Q: What does r²SCAN give for HfS (space group I41md)?
A: The energy relative to the P-6m2 phase is 26.23 meV atom⁻¹.

Task: estimate the RPA@r2SCAN result for HfSe (space group P63/mmc).
Answer: energy relative to the P-6m2 phase 126.6 meV atom⁻¹

Task: estimate the RPA@r2SCAN result for ZrSe (space group P63/mmc) (remark: doubtful: it includes the strain energy of another functional's geometry).
Answer: energy relative to the P-6m2 phase 88.33 meV atom⁻¹